First-principles data

Q: What does r2SCAN meta-GGA give for K5AmO5 (C2/m)?
A: The electron effective mass is 4.50 m0.

Q: What does r2SCAN+U give for KCuPO₄·H₂O (P2₁/c, #14)?
A: The energy above hull (E_hull) is 0.0 meV atom⁻¹ and the calculated density is 3.00 g/cm³.